4H-silicon carbide (P6₃mc), Oᵢ-Cl(C) associate, 4H polytype, charge -1, Cs symmetry, atom: the defect's O, with 3 Si as neighbours by r²SCAN (remark: further local modes may be missing) → on-site force constant along the stiffest axis (all other atoms fixed) 44.6 eV/Å², on-site force constant along the intermediate principal axis (all other atoms fixed) 17.6 eV/Å², minimum principal value of the onsite force-constant tensor Φii (all other atoms clamped) 9.03 eV/Å²
dissociative ionization of gaseous SiCl₂(NH₃) to SiCl₂⁺ + NH₃ + 2e⁻ by electron impact by PBE0-D3(BJ)//ωB97X-D3(BJ) (remark: not checked against measurements) → Eth (thermochemical, 0 K) 10.40 eV
the aqueous cleavage of the Si-O bond of Si(OH)F2-OSiH3 (a cluster model of SiO2) by water (helped by H2SO4), 3 further explicit waters, etchant at 1 mol/L, its parts already together, associative path by r2SCAN-D4/SMD//B3LYP-D4 (remark: this method missed its lab check) → Gibbs energy ΔG of the post-reactive complex relative to the reactants at infinite separation (25 °C) 29.2 kJ mol⁻¹
(101)-oriented α-cristobalite SiO₂ with a single-silanol surface concentration of 4.9 × 10¹⁴ cm⁻², surface O atom (bonded to Si, and to Hf of the adsorbate; 0.4 Å below the adsorbate-free surface's top heavy atom) beside the adsorbed product of the step Hf-O-H* + ZnEt2 → Hf-O-ZnEt* + C2H6 (earlier: HfCl4 binds at O-H and loses Cl as HCl, then H2O replaces the grafted group's Cl with OH, releasing HCl (three times)), adsorbate coverage of 0.61 per nm² by HSE06 ΔSCF on r2SCAN+rVV10 geometries (remark: its lab check passed, but had no case like this; the product may have lower forms) → O 1s XPS binding energy referred to the vacuum level of the surface before adsorption and calibrated to a single measured peak 537.19 eV, O 1s core-level shift with respect to the substrate line -0.76 eV
single molybdenum adatom on Ru(0001) whose surface layer is a quarter Si by GGA-PBEsol (remark: not checked against measurements; the added element's arrangement is assumed) → hopping diffusion barrier E_hop along the lowest-barrier direction 0.594 eV
otherwise H-passivated (110) surface of Si, gain peak (mostly the Si-H stretch of SiH bonded to Ge) in the infrared difference spectrum (after less before, reacting groups only, field normal to the surface, 20 cm-1 line width) of the step SiH3* → SiH* + H2(g) (at two bonded surface atoms (Ge-SiH3 and Ge-H)), cell covering 1.3 square nanometres by r2SCAN+rVV10 (remark: not checked against measurements; this method's intensities are noisy on Si and Ge, and weak ones by twofold or more; the product may have lower forms) → increase in IIR per cell, reported as one line of the same peak amplitude 7.4 km/mol
β-Si3N4(0001) with 6.0 NH2 and 6.0 NH per nm², surface N atom (bonded to 2 H and Si, and to Mo of the adsorbate; donating an H bond to N; level with the adsorbate-free surface's top heavy atom) beside the adsorbed product of the step Mo(CO)6 → Mo(CO)5* + CO, coverage 0.67 per nm² by r2SCAN ΔSCF on r2SCAN+rVV10 geometries (remark: its lab check passed, but had no case like this; the product may have lower forms) → N 1s XPS binding energy referred to the vacuum level of the surface before adsorption and calibrated to a single measured peak 402.36 eV, N 1s core-level shift with respect to the substrate line 1.94 eV, ΔBE_initial(N 1s) vs. substrate peak 1.46 eV, ΔBE_final(N 1s) vs. substrate peak 0.48 eV
monoclinic hafnium oxide, Hᵢ-Sr(Hf) associate, spin magnetic moments of 0 and 1 μB in charge states +1 and 0, respectively by DD-r2SCAN + one-dimensional multiphonon theory with HSE06 coupling (remark: one charge is never the lowest (negative U); the host also self-traps holes; from an extrapolated curve; other routes probably dominate; such values missed their lab check badly, and real capture can be far faster) → hole capture cross section by direct multiphonon emission at 300 K for the defect in charge state 0 1.4e-22 cm²
excess oxygen atom in a-W₃₆Si₁₄N₅₀, in one cell, at the highest saddle of the easiest endless path, with nearby atoms Si 1.64, Si 1.66, N 2.16 Å away, without zero-point energy by PBEsol on rescaled r2SCAN geometries (remark: not checked against measurements; for H in metallic glasses such barriers are mostly above the measured ones; a learned potential made the glass) → activation energy for permeation per atom relative to triplet O₂ gas -0.39 eV, activation energy for diffusion 3.28 eV
AuAl (P2₁/m), Al(Au), monoclinic cell with β = 92°, site of point symmetry m and multiplicity 2, lowest such form identified by r2SCAN + dilute-defect thermodynamics with r2SCAN vibrations (remark: not checked against measurements) → log10 of the equilibrium defect concentration per lattice site at 400 °C in the stoichiometric crystal -6.6, log₁₀ of the thermal-equilibrium defect concentration per lattice site at 400 °C for an 0.2 at.% Al excess -3.0, log₁₀ of the thermal-equilibrium defect concentration per lattice site at 400 °C for an 0.2 at.% Au excess -11.4
solid Ti(C13H14)(OMe)(Me) (C13H14 has SMILES CC(C)(c1ccc[cH-]1)c1ccc[cH-]1), hypothetical P21/c molecular crystal with 4 formula units in the primitive cell, packing taken from the Zr analog by r2SCAN+rVV10//rev-vdW-DF2 (remark: the same calculation in rev-vdW-DF2 missed its lab check on differences between like compounds) → electronic energy change on sublimation (no vibrational terms) 118.1 kJ mol⁻¹, ΔH_sub(298 K) estimated as ΔE_static − 2RT 113.1 kJ mol⁻¹
gaseous SbF2, name: antimony difluoride by ωB97M-V without VV10//ωB97X-D3(BJ) → μ 3.22 D
CCHCH(O)CHC* dissociation into CCHCHO* and CHC* on Ir(111) by rev-vdW-DF2 (remark: not checked against measurements) → reaction energy with each species adsorbed separately 0.11 eV
aqueous cleavage of the Si-O bond of Si(OSi(OH)3)F2-OSi(OH)3 (a cluster model of SiO2) by F⁻, 3 extra explicit H2O, [etchant] = 1 M, associative pathway by ωB97M-V/C-PCM//B3LYP-D4 (remark: this method missed its lab check) → activation free energy at 25 °C (largest rise from the reactants or any earlier minimum) 56.5 kJ mol⁻¹, log10 k (Eyring, per bond, k in s⁻¹, 25 °C, 1 M etchant) 2.9
anatase TiO₂:Be,Ta (1 Be and 2 Ta at Ti sites, 16-formula-unit cell), lowest-energy configuration found, zero stress, space group P1, axes of the ideal anatase cell with a ≤ b by DFT-LDA (remark: the same calculation in PBEsol on the r2SCAN+rVV10 structure missed its lab check) → optical dielectric constant along the a axis 6.42, bb component of the electronic dielectric tensor 6.48, high-frequency dielectric constant along c 5.91
interstitial oxygen in amorphous indium zinc oxide (In:Zn = 2:1), at a site where it rests at charge 0 as a peroxide ion, with O bonded to Zn at 2.03 Å, In at 2.18 Å, Zn at 2.44 Å, and O bonded to Zn at 2.09 Å, In at 2.28 Å, In at 2.56 Å by r²SCAN (remark: a learned potential made the glass; not checked against measurements, and a related check on crystals missed; the RPA puts such levels lower in energy; one site in one model) → trap depth Ec − Et (0/-2) 0.28 eV